Relaxed structures from a DFT study of an O vacancy near the interface of amorphous ZrO2 on amorphous SiO2

They can include metastable forms and reference structures, such as a clean host or a free molecule. Learned potentials proposed many of the starting structures, and made any amorphous part.

A periodic cell (O149Si35Zr40, charge +1, net moment 1 μB), relaxed in HSE06:
224
Lattice="11 0 0 0 11 0 0 0 24.5741" pbc="T T T"
O 7.063 3.695 0.039
Si 8.021 2.387 0.205
Zr 8.034 7.363 0.158
Zr 3.31 10.782 0.306
O 0.763 8.708 0.495
O 1.197 3.308 0.574
O 7.061 1.272 0.942
Zr 4.327 7.585 0.964
O 9.318 2.831 1.1
Zr 10.597 4.684 1.195
O 6.247 7.971 1.221
O 1.586 0.289 1.294
Zr 10.797 10.337 1.324
O 9.038 8.74 1.419
O 8.715 5.87 1.528
Zr 7.291 10.122 1.519
O 3.971 0.896 1.933
O 9.063 0.161 2.011
O 3.421 9.288 1.952
Zr 2.223 2.141 2.132
O 0.64 5.904 2.332
O 3.438 6.7 2.537
O 4.183 3.379 2.561
Zr 5.672 1.975 2.771
O 0.214 1.56 3.007
O 7.396 3.03 3.019
O 0.216 9.124 2.986
O 5.862 10.817 2.971
Zr 9.284 1.923 3.157
O 9.831 4.163 3.252
Zr 7.881 5.003 3.251
Zr 1.677 7.673 3.323
O 7.541 9.129 3.32
O 1.633 3.558 3.475
Zr 9.35 8.285 3.455
Zr 3.739 10.485 3.581
Zr 3.967 5.053 3.749
O 5.957 5.49 3.7
O 2.554 1.038 3.986
O 8.224 0.601 4.41
Zr 0.386 5.03 4.399
O 8.353 6.665 4.377
O 10.938 7.145 4.485
O 2.748 8.806 4.568
O 5.346 1.711 4.691
O 2.203 6.016 4.68
Zr 6.727 10.092 4.909
Zr 1.142 2.029 5.072
O 10.005 2.374 5.252
O 4.732 10.174 5.274
O 3.878 3.889 5.415
O 9.256 9.092 5.353
O 7.638 4.429 5.5
O 6.187 8.171 5.542
O 0.295 0.196 5.709
O 4.494 6.298 5.681
Zr 6.548 6.219 5.78
O 1.266 3.913 5.898
O 10.181 5.335 6.094
Zr 9.224 0.396 6.153
Zr 4.162 8.384 6.25
Zr 9.841 7.337 6.315
Zr 4.465 2.199 6.443
O 2.433 1.634 6.715
Zr 9.066 3.663 6.655
Zr 2.773 5.173 6.699
O 7.33 10.677 6.759
O 8.073 6.769 7.156
O 0.482 8.086 7.222
Zr 0.902 10.13 7.245
O 8.403 1.86 7.256
O 2.831 9.704 7.43
O 4.907 0.553 7.637
O 3.193 7.023 7.585
O 5.936 2.875 7.694
O 9.883 10.357 7.829
O 3.446 3.683 8.035
O 5.116 8.743 8.003
O 1.263 5.533 8.119
O 0.074 3.039 8.158
O 5.849 5.758 8.207
Zr 6.793 0.975 8.333
Zr 1.867 2.242 8.644
O 8.847 4.258 8.582
O 1.001 0.407 8.789
Zr 1.679 7.429 8.907
Zr 7.814 6.035 9.076
Zr 4.029 10.352 9.074
Zr 5.143 3.994 9.363
Zr 10.861 4.635 9.364
O 9.817 6.505 9.389
Zr 4.913 7.364 9.444
O 3.4 1.299 9.649
O 6.095 10.447 9.715
O 8.449 1.094 9.751
O 3.204 8.505 9.771
O 0.433 8.922 9.754
Zr 10.16 10.765 9.825
O 6.945 7.601 9.925
O 3.814 5.781 10.06
O 6.007 2.205 10.17
O 6.914 4.609 10.304
O 1.423 3.551 10.435
O 1.099 6.261 10.607
Zr 8.014 2.881 10.702
O 9.084 9.27 10.787
O 9.864 3.716 11.021
Zr 10.427 7.651 11.057
Zr 7.071 9.363 11.114
O 10.88 0.94 11.191
O 4.03 3.642 11.159
O 5.131 8.33 11.435
O 3.906 10.584 11.423
Zr 4.234 1.668 11.556
Zr 2.63 5.076 11.586
Zr 0.277 2.622 12.047
O 8.957 6.634 12.054
O 7.362 10.857 12.336
Si 4.197 9.3 12.352
O 2.396 1.889 12.508
O 7.936 2.388 12.575
O 0.398 7.777 12.745
O 5.499 1.576 13.054
Si 7.055 1.173 13.205
O 1.007 4.345 13.179
O 3.504 5.908 13.17
O 7.258 8.192 13.153
O 2.936 8.695 13.164
Si 8.397 7.05 13.482
O 5.215 9.73 13.576
O 0.329 1.88 13.92
Si 1.863 1.424 13.992
O 1.994 10.856 14.175
O 7.719 5.862 14.338
Si 0.074 7.572 14.298
Si 6.171 8.665 14.309
O 9.472 7.792 14.45
O 9.639 4.15 14.506
Si 4.319 6.056 14.546
Si 2.314 9.343 14.523
Si 0.24 4.554 14.625
O 5.359 7.317 14.624
O 7.484 0.91 14.747
O 5.07 4.635 14.793
O 0.415 6.13 14.904
O 2.795 2.166 15.065
O 0.978 8.646 15.084
Si 8.395 4.785 15.339
O 7.061 9.383 15.462
O 3.394 9.293 15.728
O 3.432 6.291 15.908
Si 7.697 10.836 15.907
O 0.696 3.851 16.015
O 7.211 3.859 15.979
Si 5.589 3.931 16.156
O 4.97 2.456 16.431
O 9.249 10.892 16.431
Si 3.424 2.004 16.536
O 9.098 5.51 16.611
O 3.145 0.521 17.073
O 0.353 1.403 17.068
Si 3.401 9.954 17.19
O 6.905 0.244 17.252
Si 0.937 2.928 17.302
O 4.985 4.811 17.403
Si 4.111 6.185 17.375
O 2.536 2.919 17.541
Si 10.049 0.626 17.628
O 5.208 7.332 17.684
O 4.811 9.829 17.886
Si 8.842 5.702 18.171
O 2.392 9.137 18.157
Si 6.233 10.304 18.353
O 9.24 1.744 18.508
O 7.446 6.366 18.453
O 2.975 6.5 18.509
O 0.234 3.442 18.679
O 9.995 6.725 18.724
O 7.053 8.934 18.666
Si 6.368 7.468 18.791
O 10.401 10.479 18.774
O 8.82 4.319 18.975
Si 2.588 7.927 19.205
Si 9.776 3.074 19.288
O 6.073 0.139 19.705
O 1.132 7.753 19.889
Si 10.671 7.228 20.054
O 5.864 7.167 20.297
Si 9.98 10.249 20.3
O 3.584 8.356 20.408
O 8.466 10.537 20.689
Si 7.079 0.397 20.908
O 9.753 2.866 20.906
O 7.366 1.962 20.962
O 10.377 6.319 21.32
Si 4.681 7.569 21.321
O 10.999 10.875 21.352
Si 8.417 2.809 21.843
O 3.911 6.287 21.927
O 7.793 4.259 22.139
O 6.362 10.94 22.255
O 5.361 8.516 22.463
O 1.028 1.876 22.81
O 1.042 7.565 22.762
Si 0.485 0.342 22.851
O 5.214 4.238 22.853
Si 10.646 6.701 22.913
O 2.608 4.119 23.005
Si 3.89 5.144 23.095
O 1.766 10.295 23.151
O 8.588 2.05 23.272
Si 6.715 4.611 23.31
O 9.423 7.612 23.339
Si 6.11 9.721 23.255
O 6.865 6.147 23.689
Si 1.618 8.699 23.737
Si 1.982 2.821 23.758
O 10.738 5.447 23.922
O 10.446 0.018 23.998
O 7.48 9.343 24.022
O 3.185 8.614 24.106
O 3.098 1.819 24.368
O 3.968 5.918 24.502
O 5.251 10.273 24.52

A periodic cell (O149Si35Zr40), relaxed in HSE06:
224
Lattice="11 0 0 0 11 0 0 0 24.5741" pbc="T T T"
O 7.054 3.684 0.034
Si 8.023 2.385 0.199
Zr 8.001 7.358 0.151
Zr 3.268 10.754 0.312
O 0.804 8.675 0.518
O 1.161 3.313 0.555
O 7.067 1.266 0.945
Zr 4.31 7.558 0.96
O 9.309 2.842 1.106
Zr 10.572 4.706 1.138
O 6.217 7.962 1.239
O 1.55 0.279 1.334
Zr 10.777 10.293 1.271
O 9.016 8.747 1.427
O 8.686 5.865 1.519
Zr 7.291 10.126 1.518
O 3.953 0.881 1.934
O 9.083 0.168 2.012
O 3.393 9.27 1.956
Zr 2.219 2.15 2.112
O 0.613 5.914 2.306
O 4.194 3.363 2.534
O 3.413 6.681 2.533
Zr 5.668 1.962 2.761
O 0.232 1.65 3.044
O 7.391 3.021 3.019
O 0.198 9.123 2.986
O 5.846 10.813 2.965
Zr 9.285 1.933 3.151
O 9.817 4.172 3.247
Zr 7.861 4.997 3.232
Zr 1.661 7.681 3.3
O 7.533 9.144 3.328
O 1.712 3.618 3.458
Zr 9.338 8.291 3.454
Zr 3.713 10.483 3.574
Zr 3.917 5.019 3.73
O 5.929 5.467 3.689
O 2.556 1.052 3.99
O 8.216 0.605 4.407
Zr 0.376 5.038 4.37
O 8.321 6.665 4.36
O 10.919 7.141 4.473
O 2.723 8.807 4.566
O 5.35 1.708 4.691
O 2.185 6.027 4.68
Zr 6.705 10.108 4.906
Zr 1.134 2.038 5.062
O 9.987 2.373 5.259
O 4.708 10.177 5.269
O 3.868 3.889 5.42
O 9.254 9.087 5.357
O 7.618 4.427 5.495
O 6.17 8.181 5.532
O 0.287 0.205 5.707
Zr 6.528 6.224 5.742
O 4.48 6.302 5.679
O 1.247 3.915 5.881
O 10.169 5.332 6.075
Zr 9.212 0.404 6.151
Zr 4.145 8.381 6.242
Zr 9.829 7.331 6.308
Zr 4.455 2.192 6.436
Zr 9.049 3.668 6.642
O 2.426 1.636 6.715
Zr 2.753 5.174 6.692
O 7.319 10.679 6.756
O 8.057 6.759 7.142
O 0.465 8.083 7.223
Zr 0.889 10.127 7.237
O 8.388 1.864 7.256
O 2.818 9.704 7.428
O 4.899 0.548 7.636
O 3.165 7.024 7.572
O 5.921 2.873 7.69
O 9.873 10.361 7.827
O 3.429 3.685 8.036
O 5.102 8.732 8
O 1.245 5.53 8.12
O 0.07 3.034 8.161
O 5.827 5.755 8.222
Zr 6.782 0.976 8.336
Zr 1.858 2.237 8.643
O 8.843 4.258 8.573
O 0.994 0.398 8.785
Zr 1.665 7.424 8.91
Zr 7.802 6.03 9.064
Zr 4.021 10.344 9.073
Zr 5.132 3.992 9.358
Zr 10.849 4.628 9.37
O 9.799 6.497 9.404
Zr 4.908 7.359 9.45
O 3.391 1.288 9.648
O 8.441 1.088 9.75
O 6.086 10.438 9.716
O 3.194 8.499 9.769
O 0.422 8.915 9.755
Zr 10.154 10.758 9.825
O 6.943 7.595 9.928
O 3.796 5.782 10.058
O 6.001 2.199 10.161
O 6.911 4.602 10.299
O 1.414 3.545 10.439
O 1.086 6.256 10.613
Zr 8.006 2.875 10.706
O 9.076 9.262 10.79
O 9.856 3.706 11.022
O 4.024 3.636 11.148
Zr 10.421 7.644 11.073
Zr 7.067 9.359 11.124
O 10.875 0.94 11.183
O 5.128 8.323 11.435
O 3.896 10.573 11.425
Zr 4.222 1.661 11.552
Zr 2.621 5.066 11.586
Zr 0.273 2.615 12.06
O 8.977 6.628 12.098
O 7.367 10.865 12.326
Si 4.2 9.294 12.359
O 2.392 1.892 12.507
O 7.928 2.389 12.578
O 0.409 7.811 12.746
O 5.492 1.573 13.039
Si 7.048 1.172 13.207
O 0.992 4.338 13.186
O 3.516 5.889 13.153
O 7.27 8.196 13.158
O 2.961 8.677 13.189
Si 8.417 7.069 13.52
O 5.232 9.738 13.565
O 0.333 1.849 13.919
Si 1.874 1.416 13.998
O 2.042 10.85 14.164
Si 0.093 7.6 14.304
Si 6.178 8.67 14.313
O 7.746 5.906 14.41
O 9.639 4.17 14.549
Si 4.327 6.05 14.534
O 9.495 7.84 14.46
Si 0.241 4.568 14.644
O 5.354 7.323 14.599
Si 2.353 9.342 14.55
O 7.458 0.911 14.748
O 5.095 4.641 14.787
O 0.424 6.148 14.889
O 2.808 2.164 15.061
O 1.006 8.658 15.097
Si 8.42 4.823 15.416
O 7.069 9.387 15.459
O 3.428 9.293 15.756
O 3.415 6.283 15.873
Si 7.677 10.853 15.928
O 0.728 3.861 16.014
O 7.221 3.893 16.022
Si 5.594 3.945 16.167
O 4.98 2.462 16.419
Si 3.436 1.997 16.536
O 9.209 10.959 16.468
O 9.149 5.532 16.672
O 3.156 0.511 17.061
O 0.341 1.424 17.079
O 6.82 0.233 17.236
Si 3.385 9.939 17.235
Si 0.948 2.934 17.314
O 4.948 4.814 17.394
Si 4.078 6.191 17.354
O 2.551 2.91 17.537
O 5.173 7.348 17.626
Si 10.028 0.672 17.684
O 4.757 9.828 18.005
O 2.345 9.112 18.15
Si 8.855 5.809 18.231
O 7.351 6.291 18.383
Si 6.219 10.283 18.373
O 9.231 1.855 18.494
O 2.956 6.487 18.486
O 7.044 8.902 18.606
O 0.28 3.468 18.693
Si 6.336 7.447 18.739
O 9.829 6.97 18.767
O 10.358 10.537 18.797
O 8.909 4.437 19.061
Si 2.503 7.888 19.209
Si 9.813 3.144 19.31
O 6.128 0.109 19.73
O 1.082 7.651 19.865
Si 10.496 7.617 20.093
O 5.823 7.176 20.252
Si 10.003 9.992 20.298
O 3.523 8.328 20.405
O 8.492 10.433 20.724
Si 7.166 0.337 20.918
O 9.799 2.9 20.927
O 7.442 1.91 20.957
O 10.232 6.53 21.292
Si 4.651 7.571 21.29
O 10.988 10.8 21.339
Si 8.454 2.792 21.836
O 3.922 6.276 21.932
O 7.781 4.226 22.129
O 6.389 10.952 22.268
O 5.346 8.525 22.43
Si 0.469 0.296 22.794
O 1.027 1.836 22.797
O 1.041 7.532 22.773
O 5.205 4.216 22.851
Si 10.593 6.734 22.861
O 2.602 4.094 23
Si 3.883 5.126 23.085
Si 6.081 9.73 23.238
O 1.767 10.269 23.171
O 8.615 2.054 23.283
Si 6.71 4.589 23.292
O 9.453 7.674 23.453
Si 1.951 2.802 23.745
O 6.867 6.129 23.668
Si 1.623 8.662 23.73
O 10.669 5.446 23.862
O 7.432 9.337 24.045
O 10.45 10.988 23.978
O 3.192 8.583 24.101
O 3.054 1.816 24.412
O 3.962 5.888 24.504
O 5.204 10.29 24.492

A periodic cell (O299Si70Zr80, charge +2), relaxed in HSE06:
449
Lattice="11 11 0 -11 11 0 0 0 24.5741" pbc="T T T"
O -3.97 14.69 0.048
Zr -2.959 18.389 0.049
O 6.984 14.724 0.136
Zr -2.979 7.368 0.176
Zr -7.752 10.838 0.247
Si -3.029 13.362 0.185
Si 7.961 13.421 0.239
Zr 3.307 10.799 0.26
O 0.558 19.745 0.254
O 1.219 3.318 0.612
O 0.756 8.77 0.57
O 1.176 14.275 0.564
Zr -6.726 7.673 0.896
O -3.998 12.255 0.928
Zr 4.326 7.62 0.957
O 7.026 12.289 0.968
O -1.708 2.84 1.092
O -1.72 13.806 1.065
Zr -0.398 4.69 1.214
O 6.266 8.009 1.167
O -9.486 11.312 1.209
Zr -0.403 15.666 1.177
Zr -0.268 21.332 1.199
O -4.819 8.034 1.265
O 1.636 11.298 1.294
O -2.018 8.725 1.445
Zr -0.2 10.438 1.398
O -2.285 16.863 1.419
O -1.997 19.735 1.36
O -2.286 5.86 1.539
Zr -3.765 10.097 1.528
Zr 7.256 10.116 1.497
O -7.704 9.274 1.931
O 3.451 9.316 1.941
O -7.088 11.885 1.904
O 3.978 11.936 1.907
O -2.01 11.152 2.031
O 9.054 11.164 1.988
Zr 2.211 13.139 2.114
Zr -8.811 13.146 2.154
O 0.637 16.891 2.317
O 0.639 5.921 2.359
O 3.426 6.727 2.532
O -6.846 14.363 2.549
O 3.462 17.729 2.504
O 4.158 14.42 2.573
Zr -5.361 12.965 2.757
Zr 5.655 13.004 2.756
O 0.146 12.439 2.914
O 0.222 20.086 2.858
O 0.22 1.615 3.028
O 0.186 9.158 3.023
O -5.202 10.81 2.965
O 5.853 10.835 2.964
O -3.648 14.03 2.973
O 7.397 14.043 3.036
Zr -1.758 12.914 3.136
Zr -3.151 16.006 3.117
Zr -1.72 1.927 3.151
O -1.214 15.172 3.207
O -1.164 4.165 3.277
Zr -3.101 5.012 3.267
Zr 1.655 7.699 3.313
O 7.551 9.161 3.299
Zr 1.688 18.668 3.288
O -3.484 9.159 3.364
Zr -1.643 19.3 3.416
O 1.665 3.59 3.496
Zr -1.672 8.316 3.477
O 1.5 14.49 3.454
Zr -7.31 10.465 3.559
Zr 3.736 10.507 3.562
O -5.073 16.501 3.616
Zr 3.931 5.054 3.723
O -5.016 5.525 3.716
Zr 4.01 16.115 3.74
O -8.466 12.027 3.987
O 2.533 12.055 3.966
O -2.685 17.661 4.263
Zr 0.39 5.056 4.417
O -2.643 6.685 4.399
O -2.816 11.626 4.428
O 8.241 11.614 4.404
Zr 0.363 16.027 4.37
O -0.063 7.166 4.5
O -0.075 18.155 4.461
O -8.281 8.796 4.566
O 2.745 8.827 4.552
O 2.2 16.999 4.637
O 2.207 6.037 4.69
O -5.644 12.712 4.697
O 5.345 12.722 4.679
Zr -4.322 10.135 4.921
Zr 6.72 10.13 4.887
Zr 1.14 2.048 5.091
Zr 1.131 13.034 5.07
O -1.005 13.389 5.21
O -0.994 2.387 5.276
O -6.319 10.184 5.266
O 4.723 10.2 5.263
O -1.736 20.078 5.327
O 3.891 3.907 5.414
O -1.732 9.114 5.384
O 3.868 14.897 5.39
O -3.41 15.427 5.436
O -3.361 4.448 5.522
O 6.191 8.213 5.499
O -4.827 8.199 5.561
Zr -4.435 17.254 5.644
O 4.519 6.317 5.66
O -10.704 11.209 5.718
O 0.284 11.21 5.7
O 4.491 17.31 5.666
Zr -4.443 6.248 5.795
O 1.271 3.929 5.913
O 1.256 14.924 5.88
O -0.852 16.332 6.041
O -0.814 5.351 6.112
Zr -6.853 8.394 6.248
Zr 4.173 8.403 6.235
Zr -1.783 11.392 6.151
Zr 9.221 11.421 6.162
Zr -1.152 7.358 6.333
Zr -1.158 18.34 6.296
Zr -6.518 13.219 6.447
Zr 4.463 13.217 6.427
Zr -1.996 14.677 6.59
Zr -1.932 3.684 6.668
Zr 2.791 5.186 6.701
O 7.325 10.704 6.743
O 2.426 12.643 6.704
O -8.554 12.657 6.722
Zr 2.764 16.171 6.672
O -3.678 10.681 6.774
O -2.954 17.751 7.099
O -2.919 6.787 7.173
O 0.495 8.107 7.24
Zr 0.92 10.148 7.228
O -2.589 12.865 7.25
O 0.475 19.091 7.205
Zr -10.11 10.135 7.254
O 8.403 12.88 7.269
O -8.182 9.705 7.436
O 2.845 9.718 7.409
O 3.208 7.033 7.582
O -6.097 11.569 7.644
O 4.902 11.574 7.633
O 3.197 18.017 7.579
O -5.048 13.882 7.713
O 5.931 13.89 7.684
O -1.097 10.377 7.84
O 9.875 10.374 7.831
O 3.462 3.697 8.049
O -5.895 8.758 7.999
O 5.124 8.758 7.99
O 3.442 14.693 8.023
O 1.284 5.538 8.126
O 1.247 16.541 8.084
O 0.093 3.049 8.188
O -5.139 5.767 8.203
O 0.096 14.02 8.171
Zr -4.201 11.979 8.34
Zr 6.784 11.997 8.333
O -5.182 16.756 8.286
O -2.131 15.296 8.508
O -2.142 4.265 8.604
Zr 1.878 13.245 8.644
Zr 1.885 2.255 8.653
O -9.996 11.424 8.79
O 1.044 11.386 8.796
Zr 1.687 7.435 8.909
Zr 1.676 18.434 8.886
Zr -3.192 17.035 9.047
Zr -3.171 6.047 9.094
Zr -6.973 10.358 9.078
Zr 4.026 10.368 9.066
Zr -0.144 15.639 9.328
O -1.182 17.529 9.343
Zr -0.119 4.647 9.385
O -1.159 6.523 9.376
Zr -6.089 7.369 9.43
Zr 4.925 7.38 9.435
Zr -5.845 15.002 9.389
Zr 5.146 14.999 9.361
O -4.911 10.45 9.713
O 6.091 10.464 9.708
O -7.6 12.306 9.673
O 3.416 12.316 9.664
O 0.435 19.937 9.73
O -7.802 8.507 9.766
O 3.207 8.525 9.76
O 0.443 8.919 9.796
Zr -0.813 10.752 9.834
Zr 10.165 10.796 9.829
O -2.554 12.081 9.762
O 8.453 12.106 9.757
O -4.059 7.618 9.906
O 6.958 7.625 9.899
O 3.81 5.812 10.11
O 3.82 16.784 10.059
O -4.997 13.202 10.201
O 6.02 13.221 10.163
O -4.088 4.622 10.307
O -4.041 15.588 10.296
O 1.427 14.571 10.439
O 1.437 3.572 10.482
O 1.106 6.257 10.605
O 1.097 17.268 10.573
Zr -2.993 13.847 10.743
Zr 8.021 13.897 10.702
O -1.902 9.269 10.812
O 9.096 9.296 10.788
O -1.126 3.728 11.04
O -1.152 14.722 10.998
Zr -0.579 18.657 11.015
Zr -0.563 7.632 11.071
Zr -3.924 9.359 11.101
Zr 7.078 9.38 11.095
O -0.112 0.961 11.203
O -0.106 11.969 11.174
O 4.026 14.649 11.162
O -6.957 14.656 11.191
O -5.877 8.328 11.419
O 5.14 8.345 11.431
O -7.096 10.586 11.441
O 3.905 10.594 11.434
Zr 2.652 5.101 11.605
Zr -6.766 12.672 11.577
Zr 4.213 12.678 11.578
Zr 2.628 16.087 11.576
O -2.081 6.587 11.97
Zr 0.272 13.655 12.034
O -2.078 17.642 11.966
Zr 0.28 2.638 12.082
Si -6.813 9.284 12.347
O -3.671 10.837 12.343
O 7.35 10.862 12.346
Si 4.194 9.303 12.353
O -8.6 12.909 12.546
O 2.39 12.897 12.549
O -3.065 13.357 12.617
O 7.948 13.39 12.578
O 0.382 18.697 12.722
O 0.403 7.594 12.775
O -3.759 8.131 13.104
O 7.274 8.214 13.128
O -8.088 8.671 13.14
O 2.922 8.686 13.139
O -5.511 12.563 13.085
O 5.5 12.597 13.058
O 3.475 5.906 13.246
Si -3.959 12.141 13.236
Si 7.053 12.186 13.203
O 1.008 15.363 13.182
O 3.477 16.875 13.204
O 0.937 4.303 13.304
Si -2.642 6.958 13.411
Si -2.631 18.017 13.405
O -5.805 9.673 13.593
O 5.204 9.73 13.588
O 0.311 1.814 13.94
O 0.283 12.918 13.907
O 1.798 10.79 14.048
Si -9.146 12.405 14.01
Si 1.787 12.374 13.989
O -3.324 5.736 14.22
O -8.949 10.843 14.184
O -3.337 16.797 14.192
Si 0.039 7.469 14.329
Si -4.831 8.591 14.278
Si 6.19 8.674 14.29
Si 0.058 18.529 14.276
O -1.571 7.672 14.402
O -1.551 18.692 14.417
Si -8.707 9.311 14.503
Si 2.229 9.323 14.473
O -1.345 15.204 14.507
Si 4.365 6.048 14.578
O -5.623 7.234 14.591
O 5.406 7.311 14.593
Si 0.259 15.557 14.637
Si 4.315 16.996 14.567
O -1.393 4.097 14.71
Si 0.203 4.506 14.758
O -3.533 11.834 14.766
O 7.468 11.929 14.759
O 5.001 15.542 14.821
O -5.917 15.6 14.772
O 0.457 17.129 14.953
O 0.912 19.67 15.03
O 0.377 6.079 15.055
O 0.929 8.586 15.065
O 2.717 12.968 15.147
O -8.26 13.139 15.129
Si -2.657 15.781 15.251
Si -2.707 4.779 15.374
O -3.934 9.28 15.43
O 7.08 9.394 15.45
O -7.664 9.197 15.735
O 3.303 9.366 15.676
O -3.753 14.731 15.826
Si -3.335 10.734 15.906
Si 7.675 10.849 15.907
O 3.632 6.31 16.023
O 0.674 14.828 16.026
O 7.146 14.787 15.984
O 3.513 17.283 15.974
Si -5.356 14.837 16.084
O 0.689 3.812 16.159
Si 5.524 14.816 16.172
O -1.797 10.756 16.441
O 9.255 10.932 16.408
O 4.898 13.344 16.45
O -5.996 13.376 16.354
Si -7.529 12.933 16.542
O -2.208 5.694 16.621
Si 3.351 12.894 16.621
O -2.174 16.626 16.558
O 0.262 12.345 17.014
O 0.389 1.355 17.137
O -7.724 11.439 17.083
Si -7.582 9.859 17.191
Si 3.385 9.866 17.196
O -4.195 11.11 17.218
O 6.941 11.236 17.291
O 3.137 11.443 17.269
Si 0.846 13.851 17.291
Si 1.017 2.878 17.407
Si 4.419 6.131 17.434
O -5.835 15.686 17.394
O 4.933 15.654 17.45
Si 4.261 17.131 17.405
O 2.611 2.817 17.607
O -5.453 7.076 17.643
Si 10.172 11.442 17.601
Si -1.008 11.532 17.626
O 2.441 13.839 17.579
O 5.677 7.127 17.698
O 4.88 9.672 17.716
O -6.19 9.547 17.884
Si -2.11 16.605 18.142
Si -2.088 5.624 18.212
O 2.449 8.975 18.155
O -8.652 9.149 18.192
Si -4.793 10.157 18.349
Si 6.171 10.315 18.361
O -1.92 12.657 18.389
O -2.122 4.044 18.641
O 3.348 6.451 18.598
O 0.075 14.348 18.648
O -0.572 17.063 18.565
O 3.184 17.576 18.552
O -0.762 6.358 18.745
O -3.883 8.854 18.69
O 0.357 3.311 18.842
O -0.602 10.512 18.814
O -2.404 15.175 18.789
O -0.662 21.29 18.765
Si -4.485 7.364 18.901
O 7.048 9.049 18.852
O -2.99 17.703 18.87
O -3.323 6.283 18.96
Si 6.619 7.493 18.95
O 9.539 12.456 18.961
Si 2.695 7.8 19.244
Si -1.417 13.961 19.193
Si 2.641 18.95 19.228
Si -1.127 3.085 19.412
O 5.888 11.254 19.64
O -5.02 11.031 19.668
O 1.168 18.561 19.828
O 1.302 7.406 19.886
Si 0.066 17.484 19.914
Si -0.251 7.115 20.082
Si 9.768 11.1 20.068
O -5.225 7.194 20.32
Si -1.084 10.118 20.316
O 5.952 7.117 20.369
O 3.681 8.38 20.405
O -1.013 8.509 20.396
O -7.484 8.422 20.499
O -2.591 10.605 20.639
O 8.321 10.778 20.625
O -1.436 13.82 20.812
Si -4.004 11.345 20.867
Si 6.88 11.541 20.865
O -1.389 3.031 20.997
O -3.839 12.937 20.965
O 7.187 13.113 20.951
O -0.167 0.291 21.218
O -0.475 6.113 21.34
Si 4.732 7.568 21.337
O -0.426 16.954 21.291
Si -6.387 7.566 21.36
O -0.125 10.858 21.395
Si -2.735 13.76 21.801
Si -2.769 2.928 21.884
O 3.929 6.308 21.938
O 3.827 17.254 21.88
O -3.288 15.236 22.126
O -3.366 4.37 22.23
O -4.731 10.854 22.21
O 6.232 10.999 22.213
O 5.383 8.525 22.485
O -5.707 8.432 22.56
O 1.006 18.58 22.61
Si 0.376 0.491 22.764
O 0.966 2.003 22.808
O 0.986 7.573 22.834
Si 0.402 11.33 22.844
O 0.956 12.871 22.792
Si -0.312 17.621 22.843
Si -0.347 6.602 22.887
O -9.397 10.359 22.941
O -5.84 15.229 22.887
O 2.567 4.186 23.022
O 2.502 15.124 22.971
O 5.09 15.249 22.979
Si 3.867 5.178 23.109
Si 3.76 16.168 23.103
O -1.639 18.44 23.116
Si 6.109 9.764 23.232
O 1.71 10.304 23.166
O -2.514 13.017 23.234
O -1.646 7.419 23.326
Si -4.936 9.684 23.266
O 8.431 13.11 23.267
Si -4.334 15.601 23.321
Si -4.424 4.663 23.442
Si 1.505 19.785 23.562
Si 1.926 13.798 23.723
O -4.186 17.138 23.7
Si 1.964 2.877 23.76
Si 1.565 8.721 23.781
O -4.325 6.185 23.863
O 7.51 9.394 23.943
O 10.352 11.133 23.915
O -0.169 16.459 23.936
O -0.214 5.396 23.963
O -7.952 8.745 24.041
O -3.553 9.329 24.02
O 3.155 8.644 24.111
O -0.573 11.057 24.072
O -7.914 12.828 24.277
O 3.081 12.815 24.293
O 3.951 5.952 24.516
O -5.811 10.227 24.53
O 5.275 10.288 24.529
O 3.767 17.017 24.464
